Simulation summary

Calculations on MgCdHgZnS4 (#143) with DFT-LDA (remark: doubtful: it includes the strain energy of another functional's geometry) yield a heat of formation of -0.81 eV/atom. Calculations on a sheet of SnPtSe4 (P2/m) (1 layer) with DFT-LDA yield an ionization potential of 5.61 eV. With PBE+D3(BJ), we obtain for an ordered Ga0.6Al0.4Sb(100) slab (#119) (8.8-Å-thick slab) an ionization potential of 4.54 eV. Calculations on a neutral Zn vacancy (site 1 of 2) in HgZn3S4 (P-4m2) (under +1.2% of biaxial strain in the (001) plane (on the ordered crystal's own axes), 32-atom cell) with DFT (PBEsol) yield a calculated largest energy gap near the Fermi level of 1.142 eV and a calculated gap between the highest occupied and lowest unoccupied levels of 0.000 eV. Calculations on a neutral Se-on-Ge antisite (site 2 of 2) in Ge2Sb4SeTe7 (P1) (28-atom cell, from the pure elements) with MACE-MPA-0 (machine-learned potential) (remark: doubtful: it includes the strain energy of another functional's geometry) yield an E_f of 0.85 eV. With WC, we obtain for a neutral C interstitial in Li (Im-3m) (54-atom cell) an average DOS within approximately ±0.4 eV of the Fermi level of 0.462 states/eV per atom. With DFT (PBEsol), we obtain for Ga4PAs2Sb (#8) a cell volume per atom of 23.4 A^3/atom. Calculations on a neutral arsenic-on-phosphorus antisite defect in InGa2PAs2 (#44) (30-atom cell, chemical potentials of the pure elements) with DFT (PBEsol) yield an E_f of 0.09 eV. Calculations on a LaNi2Ge2(100) slab (#139) (4.2-Å-thick slab) with r2SCAN meta-GGA yield a vacuum work function of 3.90 eV. Calculations on Hf5CPN3 (#8) with r2SCAN meta-GGA yield a mean interatomic distance between nitrogen and its 6 nearest neighbouring atoms of 2.335 Å and a mean interatomic distance between phosphorus and its 6 nearest neighbouring atoms of 2.442 Å. Calculations on ordered AuZn0.75Cd0.25 (#166) with DFT (PBEsol) yield a density of 13.94 g/cm³, an average nearest-neighbor distance of 2.785 Å, a cell length a of 5.827 Å, a c of 13.32 Å, a mean interatomic distance between cadmium and its 12 nearest neighbouring atoms of 2.849 Å and a mean interatomic distance between zinc and its 12 nearest neighbouring atoms of 2.849 Å. With HSE03, we obtain for a nanosheet of WSe2 an E_vac − E_CBM of 3.35 eV. Calculations on In6Se3TeS2 (#8) with HSE06 hybrid DFT yield a calculated VBM–CBM gap of 1.21 eV. Calculations on a NaSbSSe(11-20) slab (#160) (8.1-Å-thick slab) with DFT (PBE) yield an ionization potential of 4.50 eV. With RPBE, we obtain for an AuZn(10-10) slab (#194) (3.4-Å-thick slab) a vacuum work function of 4.01 eV. Calculations on an ordered Cd0.5Mg0.5S(11-20) slab (#156) (4.1-Å-thick slab) with DFT (PBEsol) yield an E_vac − E_CBM of 3.54 eV. Experiment gives ZrAl3 (phase not stated) a work function of 3.31 eV (1400 K, approximate). Calculations on a tetragonal ZrAl3(100) slab (10.0-Å-thick slab) with r²SCAN+D3(BJ) yield a vacuum work function of 4.32 eV. Calculations on a nanosheet of ZrPtSe2Te2 (#6) (number of layers: 2) with DFT (PBEsol) (remark: doubtful) yield a vacuum work function of 4.60 eV. With r2SCAN meta-GGA, we obtain for the (10-10) surface of ZrVC2 (R-3m) (4.5 Å film) an average DOS within approximately ±0.2 eV of the Fermi level of 0.682 states/eV per atom. Calculations on a sheet of In4Te2SeS with r2SCAN meta-GGA yield a heat of formation of -0.56 eV/atom. Calculations on Si substituting for B in a sheet of BN (6.25% Si) with r2SCAN meta-GGA yield a calculated largest energy gap near the Fermi level of 2.345 eV and a calculated gap between the highest occupied and lowest unoccupied levels of 2.345 eV. With r2SCAN meta-GGA, we obtain for CdSn3O4 (#38) (remark: doubtful: it includes the strain energy of another functional's geometry) a heat of formation of -1.31 eV/atom. With r2SCAN meta-GGA, we obtain for TaNbN (P31m) an average DOS within approximately ±0.4 eV of the Fermi level of 0.363 states/eV per atom. With DFT (PBEsol), we obtain for ordered LiCl0.75Br0.25 (#12) a cell length a of 12.08 Å, a b-axis length of 3.645 Å, a c of 6.321 Å, a density of 2.594 g/cm³, an average nearest-neighbor distance of 2.527 Å and an interaxial angle β in the conventional cell of 100.0 °. Calculations on a phosphorus-for-carbon substitution (site 3 of 4) in Sn2Si3C4Ge (#8) (1 in every 12 substituted) with r2SCAN meta-GGA yield a substitution energy of -0.47 eV. With HSE06 hybrid DFT, we obtain for a nanosheet of Sc2Ge2S5 (#164) (1L) a calculated VBM–CBM gap of 1.48 eV. With DFT (PBEsol), we obtain for a ZnHfO3(11-20) slab (#161) (5.3-Å-thick slab) an E_vac − E_CBM of 3.86 eV. With PET-OMAD-S (machine-learned potential), we obtain for YSc2AlGa2N6 (#25) a maximum zone-centre vibrational frequency of the computational cell of 685.8 cm-1. Calculations on the (11-20) surface of SrCdAlSi2 (P3m1) (6.5 Å film) with DFT (PBE) yield a surface energy per unit area of 0.66 J/m2. Calculations on TiSiO4 (#65) with DFT (PBEsol) yield a cell length a of 6.238 Å, a b-axis length of 6.295 Å and a c of 2.783 Å. With DFT (PBE), we obtain for neutral interstitial hydrogen in Hf2V2GeSi (#99) (24-atom simulation cell) a maximum atomic displacement in the host lattice of 0.040 Å. Experiment gives SiO2 (amorphous) an electron affinity of 0.9 eV (298 K). Calculations on the (001) surface of moganite (SiO2) (C2/c) (3.4 Å film) with WC yield an E_vac − E_CBM of 3.59 eV.